Calculated properties

D019 Fe3Sn in P63/mmc, no. 194, (11-20) facet | r2SCAN meta-GGA | work function: 4.15 eV
Ni2 O6 W1 in Pbcn, no. 60 | r2SCAN+U (remark: the magnetic order is undecided) | net magnetization: 0.44 Bohr magnetons per atom
Fe1 Os1 in P4/nmm, no. 129 | r2SCAN meta-GGA | ΔHf: 0.13 eV/atom
Cu2 Hg2 O5 Sn1 in P-1, no. 2 | r2SCAN+U+rVV10 | atomic volume: 14.5 Å3/atom
Ag2 O5 Pt1 Zr1 in C2/m, no. 12 | r2SCAN meta-GGA | mass per unit volume: 7.86 g/cm^3 | formation energy ΔEcp relative to the most competing phases: 87 meV per atom | atomisation energy per atom: 4.90 eV/atom
Bi2 Fe1 Te5 in P-3m1, no. 164 | r2SCAN+rVV10 | ΔHf: -0.11 eV/atom
Ge1 S1 Te1 in P21/c, no. 14 | r2SCAN+rVV10 | net magnetization: 0.00 Bohr magnetons per atom
C4 Ti3 V1 in Cmmm, no. 65 | r2SCAN meta-GGA | mass per unit volume: 5.14 g/cm^3 | formation energy ΔEcp relative to the most competing phases: 14 meV per atom | atomisation energy per atom: 7.02 eV/atom | density of states at the Fermi level: 0.29 per eV per atom
Cs1 F3 Mn2 Te1 in I-4m2, no. 119 | r2SCAN meta-GGA (remark: not an altermagnet) | current spin polarization P (maximized over direction): 0.00 % | maximum altermagnetic spin splitting: 0.00 eV | mean altermagnetic band splitting: 0.000 eV
Mg3Mn2N4 in I4/mmm | r2SCAN meta-GGA | calculated band gap: 0.00 eV
C3 Nb1 V5 in C2/m, no. 12, (010) facet | r2SCAN meta-GGA | surface formation energy: 2.81 J m-2
O10 Rh3 V2 in P21/c, no. 14 | PBEsol+DMFT at 600 K, paramagnetic (remark: with its metals' d counts shifted unequally) | DFT+DMFT mass enhancement factor: 1.26 | Sommerfeld parameter γ per f.u. in dynamical mean-field theory (DMFT): 26.8 mJ/(mol K²)